At the r2SCAN+rVV10 level, cubic zinc-blende Al0.67Sc0.33N with 2.08% of the cations substituted by Lu (fully relaxed Al31Sc16LuN48 supercell, one special quasi-random structure) shows an effective coordination number (ECN) of Al of 4.0, a mean bond length around Al of 1.913 angstrom, an effective coordination number (ECN) of Sc of 4.0, a mean bond length around Sc of 2.074 angstrom, an effective coordination number (ECN) of Lu of 4.0 and a mean bond length around Lu of 2.138 angstrom.
At the r2SCAN+rVV10 level, wurtzite AlN with La on 8.33% of the cation sites, with the dopants filling adjacent basal planes in turn (stress-free, Al44La4N48 cell) shows an effective coordination number (ECN) of Al of 4.0, a mean bond length around Al of 1.905 angstrom, an effective coordination number (ECN) of La of 3.9, a mean bond length around La of 2.265 angstrom, an effective coordination number (ECN) of N of 3.7 and a mean bond length around N of 1.910 angstrom.
According to r2SCAN+rVV10, La-doped wurtzite AlN with La on 16.7% of cation sites (fully relaxed Al40La8N48 supercell, one special quasi-random structure) has an effective coordination number (ECN) of Al of 3.9, a mean bond length around Al of 1.915 angstrom, an effective coordination number (ECN) of La of 4.1, a mean bond length around La of 2.339 angstrom, an effective coordination number (ECN) of N of 3.5 and a mean bond length around N of 1.924 angstrom.
According to r2SCAN+rVV10, antipolar orthorhombic Pbca HfO2 with cation fractions of 3.12% aluminum and 3.12% tantalum (fully relaxed Hf30AlTaO64 supercell, one special quasi-random structure) has an effective coordination number (ECN) of Al of 5.5, a mean bond length around Al of 1.980 angstrom, an effective coordination number (ECN) of Hf of 6.8, a mean bond length around Hf of 2.132 angstrom, an effective coordination number (ECN) of Ta of 6.7 and a mean bond length around Ta of 2.046 angstrom.
According to r2SCAN+rVV10, cubic zinc-blende Al0.67Sc0.33N with 2.08% of the cations substituted by B (fully relaxed Al31Sc16BN48 supercell, one special quasi-random structure) has an effective coordination number (ECN) of Al of 4.0, a mean bond length around Al of 1.909 angstrom, an effective coordination number (ECN) of Sc of 4.0, a mean bond length around Sc of 2.072 angstrom, an effective coordination number (ECN) of B of 3.9 and a mean bond length around B of 1.670 angstrom.
At the r2SCAN+rVV10 level, nonpolar layered hexagonal Al0.67Sc0.33N with its layers held flat and titanium substituting for 4.17% of the cations and carbon for 4.17% of the anions (fully relaxed Al30Sc16Ti2C2N46 supercell, one special quasi-random structure) shows an effective coordination number (ECN) of Al of 4.5, a mean bond length around Al of 1.980 angstrom, an effective coordination number (ECN) of Sc of 4.9, a mean bond length around Sc of 2.115 angstrom, an effective coordination number (ECN) of Ti of 4.7 and a mean bond length around Ti of 2.016 angstrom.
At the r2SCAN+rVV10 level, Gd-doped layered hexagonal AlN (8.33% of cation sites, layers held flat) (-3% biaxial strain relative to the wurtzite phase's (0001) plane, one Al44Gd4N48 SQS cell) shows an effective coordination number (ECN) of Al of 3.4, a mean bond length around Al of 1.807 angstrom, an effective coordination number (ECN) of Gd of 3.4, a mean bond length around Gd of 2.157 angstrom, an effective coordination number (ECN) of N of 3.2 and a mean bond length around N of 1.810 angstrom.
According to r2SCAN+rVV10, NaCl-type Al0.75Sc0.25N with calcium substituting for 6.25% of the cations and charge-balancing vacancies at 2.08% of the nitrogen positions (fully relaxed Al33Sc12Ca3N47 supercell, one special quasi-random structure) has an effective coordination number (ECN) of Al of 5.6, a mean bond length around Al of 2.053 angstrom, an effective coordination number (ECN) of Sc of 5.7, a mean bond length around Sc of 2.169 angstrom, an effective coordination number (ECN) of Ca of 5.5 and a mean bond length around Ca of 2.279 angstrom.
At the r2SCAN+rVV10 level, polar orthorhombic (Pca21) ZrO2 with Al on 6.25% of the cation sites and compensating vacancies on 1.56% of the O sites (fully relaxed Zr30Al2O63 supercell, one special quasi-random structure) shows an effective coordination number (ECN) of Al of 4.9, a mean bond length around Al of 1.892 angstrom, an effective coordination number (ECN) of Zr of 6.5, a mean bond length around Zr of 2.137 angstrom, an effective coordination number (ECN) of O of 3.2 and a mean bond length around O of 2.118 angstrom.
At the r2SCAN+rVV10 level, cation-anion co-doped m-ZrO2 (P21/c), Al on 12.5% of cation sites, F on 6.25% of anion sites (fully relaxed Zr28Al4O60F4 supercell, one special quasi-random structure) shows an effective coordination number (ECN) of Al of 5.1, a mean bond length around Al of 1.879 angstrom, an effective coordination number (ECN) of Zr of 6.4, a mean bond length around Zr of 2.128 angstrom, an effective coordination number (ECN) of O of 3.2 and a mean bond length around O of 2.090 angstrom.
At the r2SCAN+rVV10 level, monoclinic (P21/c) Hf0.5Zr0.5O2 with Al on 12.5% of the cation sites and compensating vacancies on 3.12% of the O sites (stress-free, one quasi-random Hf14Zr14Al4O62 cell) shows an effective coordination number (ECN) of Al of 5.3, a mean bond length around Al of 1.913 angstrom, an effective coordination number (ECN) of Hf of 6.5, a mean bond length around Hf of 2.111 angstrom, an effective coordination number (ECN) of Zr of 6.5 and a mean bond length around Zr of 2.129 angstrom.
At the r2SCAN+rVV10 level, layered hexagonal (held flat) AlN with Mg on 8.33% of the cation sites and Ta on 4.17% of the cation sites (stress-free, one quasi-random Al42Mg4Ta2N48 cell) shows an effective coordination number (ECN) of Al of 4.6, a mean bond length around Al of 1.950 angstrom, an effective coordination number (ECN) of Mg of 4.9, a mean bond length around Mg of 2.076 angstrom, an effective coordination number (ECN) of Ta of 4.7 and a mean bond length around Ta of 1.990 angstrom.